Calculated properties

Compound; Space group; System; Theory; Remark; Result
1T-HfS2; P-3m1, #164; N_{S} defect, with the pure elements as reservoirs; r²SCAN+rVV10 with HSE06 band edges; not checked against measurements; "energy of defect formation with the Fermi level at the gap centre 1.08 eV; most stable charge state with the Fermi level at midgap -1 e"
GeS2 in the amorphous state; -; reaction Ge-S + HF → Ge-F + H-S of one molecule with one Ge-S bond, at one 2.35 Å bond picked for a low transition state, with the attacked Ge bonded to 2 S, and the leaving S to 2 Ge at an angle of 83° to the bond; r²SCAN on r²SCAN+rVV10 geometries; "the same calculation in r2SCAN+rVV10 missed its lab check on reaction energies; a learned potential made the glass; the attacked bond doesn't fully break"; energy of the product minus that of the free molecule plus the empty glass -0.39 eV
one adsorbed Ru atom at a B-type step (triangular, {111}-like step face) on Ru(0001); -; -; transition-state theory on PBEsol; "the same calculation in r2SCAN+rVV10 missed its lab check on barriers; functionals disagree on its spin"; "adatom jump rate per path on the terrace at 25 °C 83 s⁻¹; adatom jump rate per path on the terrace at 100 °C 11000 s⁻¹; adatom jump rate per path on the terrace at 250 °C 3.1e+06 s⁻¹; adatom jump rate per path on the terrace at 400 °C 6.9e+07 s⁻¹"
gaseous [CdI2]2; -; -; PBE0-D3(BJ); -; "molecular dipole moment 0.03 D; highest occupied molecular orbital eigenvalue, ε_HOMO -7.51 eV; calculated E_gap (HOMO-LUMO) 5.08 eV; vibrational zero-point energy 7.0 kJ mol⁻¹; standard molar entropy S°_m(298 K) 497 J/(mol K); harmonic vibrational frequency of the most intense IR band 217 cm⁻¹"
aqueous cleavage of the Si-Si bond of Si(SiH3)(NH2)(OH)-SiH3 (a cluster model of silicon with nitrogen) by OH⁻; -; 3 further explicit waters, etchant at 1 mol/L, associative path; DLPNO-CCSD(T)/CBS//B3LYP-D4 plus ωB97M-V/SMD solvation; this method missed its lab check; "effective activation Gibbs energy at 25 °C (maximum rise above the lowest preceding minimum, reactants included) 55.1 kJ mol⁻¹; per-bond log10 TST rate (rate in s⁻¹) for 1 M etchant at T = 25 °C 3.1"
bare Rh(111); -; "C atom (bonded to H, 2 C and Co; one of 5 alike) of intact adsorbed CoCp(CO)2, coverage 1.01 per nm²"; r²SCAN on r²SCAN+rVV10 geometries; at best metastable, as a reacted form is lower; "Bader charge on C in the ground state -0.08 e; Bader charge of C with the core hole (hole charge included) -1.26 e; Bader electron gain ΔN of the adsorbate in response to core ionization (overestimates the transferred charge) 0.76; spread of the C 1s initial-state shifts across like atoms (highest minus lowest) 0.19 eV"
AlN (wurtzite), Li content 8.33% and P content 8.33% of cation sites; -; stress-free, one quasi-random Al40Li4P4N48 cell; HSE; the same calculation in r2SCAN+rVV10 missed its lab check; "ε∞ perpendicular to c 4.21; ion-clamped dielectric constant parallel to c 4.41"
InGaZnO4; P2/m, #10; H_{i}–O_{i} center, with its cations ordered, net spin 1 μB at charge 0 and 0 μB at charge -1; HISS; "one charge is never the lowest (negative U); such values missed their lab check"; "Franck–Condon energy EFC in final charge state 0, from the ground-state geometry of initial charge state -1 1.38 eV; Franck–Condon energy EFC in final charge state -1, from the ground-state geometry of initial charge state 0 1.84 eV"
the reaction SiSiSi* → Si2* + Si* on Mo(321); -; -; RPBE//rev-vdW-DF2; an adsorbate's atoms are at most weakly bonded to each other; activation energy (Ea) relative to the adsorbed reactant state 0.39 eV
the gas-phase ion-pair formation e⁻ + Fe(CO)4(NCMe) → Fe(CO)3(NCMe)⁻ + CO⁺ + e⁻; -; NCMe: acetonitrile; PBE0-D3(BJ)//ωB97X-D3(BJ); "not checked against measurements; the double hybrid and the other functionals disagree"; minimum energy thermochemically required for the reaction at 0 K 14.25 eV
amorphous HfO2 with 6.7 OH per 100 Å² of surface; -; "reaction EtOH → OEt* + H* (by O-H scission; EtOH = ethanol), 1.19 nm² cell, gas at 10 Pa"; transition-state theory on HSE06-D3(BJ)//r²SCAN+rVV10; "r2SCAN+rVV10 missed its lab check on sticking probabilities; one patch of a glass that a learned potential made; with estimated vibrations"; common logarithm of the forward reaction rate coefficient (per second, from the adsorbed state) at 250 °C 8.4
the gas-phase reaction Si(OMe)3(OtBu) → Si(OMe)2(OtBu) + OMe; -; -; a collision-limit estimate on CCSD(T)//PBE0-D3(BJ); not checked against measurements; "log10 k∞ (s⁻¹), upper bound, 200 °C -38.4; log10 k∞ (s⁻¹), upper bound, 300 °C -28.3; log10 k∞ (s⁻¹), upper bound, 400 °C -21.1"
4H-SiC; -; H_{i}–H_{i} center, 4H polytype, charge 0, C3v symmetry, local vibrational mode: the 3rd highest of 3, mainly a rattling of the whole H2 molecule; RPBE at r²SCAN's lattice; -; harmonic wavenumber 995 cm⁻¹
short-circuited capacitor of tetragonal P4mm BaTiO3(001) with Co-terminated CoAl(001) electrodes; -; 17 cation planes thick, ending in BaO, CsCl-type CoAl strained to fit the film, abrupt single-domain model; r²SCAN+rVV10; "not checked against measurements; carriers spilled into the film in r2SCAN+rVV10, so barriers and fields reflect a pinned band edge, not the interface"; bulk-normalized out-of-plane polarization at the film's midplane 75 %
gaseous SiF2Br2⁻; -; doublet, anion of: dibromodifluorosilane; ωB97X-D3(BJ); -; "Hirshfeld partial charge on silicon 0.22 e; Hirshfeld atomic charge of each F -0.24 e; Hirshfeld atomic charge of each Br -0.37 e; unpaired spin population on silicon from Hirshfeld analysis 0.51; Hirshfeld ρs per F atom 0.02; Hirshfeld ρs per Br atom 0.22"
single Ge-for-Al substitution in the terminating Al plane of Al3Ta(110); -; -; BEEF-vdW on rescaled rev-vdW-DF2 geometries; the same calculation in rev-vdW-DF2 missed its lab check on pure metals; "formation energy of substitutional Ge on the Al site (referenced to the elemental solids) -0.05 eV; segregation energy relative to the equivalent site 5.3 Å below the surface (negative if this site is favored) -0.69 eV"
Si; -; H_{i} defect, charge -1; r²SCAN; -; "hydrogen–silicon separation for the 8th to 10th closest neighbouring silicon atoms 2.91 Å; radial spring constant between hydrogen and the 8th to 10th closest silicon atoms 0.1 eV/Å²"
amorphous phase of In-Ga-Zn-O with 10:1:1 cation stoichiometry; -; O atom (bonded to 3 In at 2.19 to 2.25 Å), defect-free, quenched sample 4; LAK on r²SCAN geometries; "such values missed their lab check; a learned potential made the glass"; electric quadrupole coupling constant C_Q of the O-17 nucleus 4.22 MHz
the gas-phase reaction AsH2(NEtMe) → AsH + HNEtMe; -; -; r²SCAN-D4//PBE0-D3(BJ); not checked against measurements; ΔH_rxn at 298 K 121.3 kJ mol⁻¹
Al(C2H5)2Cl* ⟶ Al(C2H5)2* + Cl* at the Al-terminated (110) facet of γ-phase TiAl; -; -; harmonic transition-state theory on r²SCAN+rVV10//rev-vdW-DF2; "the same calculation in rev-vdW-DF2 missed its lab check on barriers; the slab's lower magnetic state isn't used; a reactant or product has no intact minimum"; "log10 of the forward rate constant in s⁻¹ at 200 °C 9.8; log10 of the forward rate constant in s⁻¹ at 300 °C 10.3; log10 of the forward rate constant in s⁻¹ at 400 °C 10.7; log10 of the probability of reaction per surface impingement from the gas at 300 °C 0.0"
breaking of the silicon-silicon bond in SiH2(OH)-Si(SiH3)3 (a molecular model of silicon) by the F⁻ ion in water; -; 3 further explicit waters, etchant at 1 mol/L, associative path; LC-ωPBE-D3(BJ)/SMD//B3LYP-D4; this method missed its lab check; "G(reactant complex) − G(separated reactants) at 25 °C 22.1 kJ mol⁻¹; ΔG‡(TS1) vs. separated reactants (Si–F formation, 25 °C) 43.1 kJ mol⁻¹; free energy of intermediate 1 (adduct) at 25 °C with respect to the separated reactants 36.3 kJ mol⁻¹; G(TS2) − G(separated reactants) for the Si–Si bond-breaking step at 25 °C 64.9 kJ mol⁻¹; Gibbs free energy of the second intermediate (bond cleaved, new group on the central atom) relative to the separated reactants at 25 °C 36.5 kJ mol⁻¹; relative Gibbs energy of the third transition state (hydrogen transfer, 25 °C, separated reactants = 0) 41.9 kJ mol⁻¹"
(0001) surface of β-Si3N4 bearing 6.0 NH2 and 6.0 NH per square nanometer; -; "band of the symmetric C-H stretch of CH3 bonded to C (mixed with the antisymmetric C-H stretch of CH3 bonded to O; 2 modes per cell) at the reacting site after the step N-H* + Hf(MeCp)2Me(OMe) → N-Hf(MeCp)2(OMe)* + CH4, 1.5 nm² cell"; GGA-PBEsol; "not checked against measurements; the product may have lower forms; rough, from few k-points"; infrared intensity per cell, sum of the two in-plane polarizations 42 km/mol
aqueous In-O scission with HCl as the etching species (In(OH)F(H2O)-OIn(OH)2(H2O) cluster for In2O3); -; 3 further explicit waters, etchant at 1 mol/L, its parts already together, a path on which the metal first binds the new group; ωB97M-V/C-PCM//B3LYP-D4; "this method missed its lab check; the change with temperature is unreliable; the metal has fewer neighbors than in many solids, so may react far more easily than its film; the metal may hold too few waters; ωB97M-V's barriers on metals are below measured ones; forms with a further bridge, which can be much lower, were left out"; log10 of the reaction rate per bond in 1/s from the Eyring equation at 80 °C with the preassociated etchant complex at 1 M 3.8
gaseous RuO(OH); -; name: hydroxooxoruthenium; ωB97M-V without VV10//ωB97X-D3(BJ); a ground state's spin is unsure; electric dipole moment 2.31 D